At the transition-state theory on r²SCAN+rVV10 (no better than guessing on published processes) level, the initial uptake of MoCl5 after the inhibitor butyl(dimethylamino)dimethylsilane (100 Pa; a layer with a one-molecule gap in each cell wherever it stays) on clean molybdenum (110) versus OH-terminated amorphous SiO2 (4.1 OH/nm²) (precursor pressure at the surface 10 Pa) (remark: this method missed its lab check on sticking probabilities; first steps on ideal surfaces, not a film's selectivity; one patch of a glass that a learned potential made; the slab has a lower form; this approach missed its lab check on selectivity; uptake on Mo(110) is rough; uptake on SiO2 is rough) shows a log10[uptake rate on Mo(110) / uptake rate on SiO2] at 250 °C of 4.9 and a log10[uptake rate on Mo(110) / uptake rate on SiO2] at 400 °C of 4.9.